Calculated properties

Formula; Symmetry; Case; Theory; Remark; Isotropic ¹³C hyperfine coupling constant [MHz]; b(¹³C) (where A∥ = a + 2b) [MHz]
4H-silicon carbide; -; interstitial Ti atom, 4H polytype, charge 0, spin 1, about Cs symmetry, nucleus: C with 4 Si at 1.88 to 1.89 Å, 4.99 Å from the atom with the most spin, mean of 2 alike; r2SCAN on HSE06 geometries; "the ground state is unsure; in a test radical the isotropic part was over 25% off the all-electron value"; 8.21; 0.35
diamond cubic Si; Fd-3m; In on Si's site next to interstitial C, charge 0, spin 1/2, about Cs symmetry, nucleus: C with 3 Si at 1.80 to 1.83 Å, part of the defect and with the most spin; HSE06; "sensitive to the k-mesh; rough, as it's sensitive to the k-mesh"; 56.5; 49.0
diamond (carbon); -; substitutional Mg impurity, charge 0, spin 1, about C3v symmetry, nucleus: C with 4 C at 1.49 to 1.56 Å, 1.49 Å from the atom with the most spin, mean of 6 alike; r2SCAN on HSE06 geometries; in a test radical the isotropic part was over 25% off the all-electron value; -6.41; 1.27
alpha-aluminium oxide; R3̄c, #167; C replacing Al next to an Al-site vacancy, charge 0, spin 1, about C1 symmetry, nucleus: C with 3 O at 1.28 to 1.29 Å, part of the defect, 6.52 Å from the atom with the most spin; r2SCAN on HSE06 geometries; "the ground state is unsure; in a test radical the isotropic part was over 25% off the all-electron value"; -0.02; 0.31